r2SCAN on HSE06 geometries gives a defect pair of yttrium at the aluminum position and a nitrogen interstitial in AlN (charge +1, spin 1, about C1 symmetry, nucleus: Al with 4 N at 1.84 to 1.88 Å, 2.75 Å from the atom with the most spin) a quadrupole coupling constant CQ(²⁷Al) of 12.7 MHz and a local spin population from Voronoi analysis of 0.040 electrons.